DFT results

At the DFT-PBE level, cubic K2TaNbO6 (Fm-3m, No. 225) shows an average volume per atom of 13.1 Å3/atom.
According to DFT (LDA), rhombohedral InGaPAs (R3m, No. 160) (under biaxial strain of -0.75% in the (0001) plane) has a strain perpendicular to the (0001) plane of 0.413 %.
At the DFT (LDA) level, trigonal ZrSnO4 (P-3m1, No. 164) (under biaxial strain of -0.75% in the (0001) plane) shows an average volume per atom of 12.9 Å3/atom.
According to DFT (r2SCAN), hexagonal AlSn (P63/mmc, No. 194) has an electronic density of states near the Fermi level (within about 0.2 eV) of 0.420 states/eV per atom and an average band velocity magnitude at E_F of 11.09 10⁵ m/s.
According to DFT-PBE, orthorhombic ScSn2BiO6 (Imm2, No. 44) (under biaxial strain of -1.5% in the (001) plane) has an average electron effective mass of 0.64 m_0.
At the SevenNet-l3i5 (machine-learned potential) level, hexagonal ZnMg3 (P63/mmc, No. 194) shows an average volume per atom of 20.3 Å3/atom.
According to DFT-PBE, tetragonal CaPbGe2O6 (P4/mmm, No. 123) has an electronic density of states near the Fermi level (within about 0.2 eV) of 0.006 states/eV per atom.
According to DFT (LDA), monoclinic Bi2CuSn (Pm, No. 6) has a computed bandgap of 0.00 eV.